DFT results

monoclinic VTiN₂ (space group C2/m), uniaxially strained by +0.75% along [001] | CHGNet 0.3.0 (machine-learned potential) | energy relative to the unstrained cell 0.208 meV/atom | uniaxial stress, positive in tension 0.967 GPa